With HSE06 defect and phase energies in mass action, we obtain for Cd-doped GaSe (10^17 cm⁻³) grown at 750 °C with an anion share of 1 a common logarithm of the solubility per cubic centimeter of 16.74 and a supersaturation expressed as a chemical potential difference of 0.0967 eV.
Calculations on CuGaSe2, doped with 10^20.7 cm⁻³ Zn, grown at 950 °C with anion share 1 and copper share 1 with VASP (PBEsol) (remark: a lower limit) yield a common logarithm of the solubility per cubic centimeter of 21.50.